compound  functional  energy relative to the R-3 ordering with 25% unlike pairs [meV/atom]
LiNbO3-type magnesium metastannate  MACE-MPA-0 (machine-learned potential)  10.79